We ran DFT-r2SCAN on Nb$_\text{Ru}$ in O$_4$RuZr in Cmmm, #65 (site fraction 1/4) and found that its net spin moment of the cell is 1 μB and its largest spin moment on one atom is 1.160 μB.
We ran DFT-PBE on N$_\text{O}$ (site 6 of 8) in Hf$_2$O$_8$TiZr in Pmm2, #25 (12.5% N doping) and found that its net spin moment of the cell is 1 μB.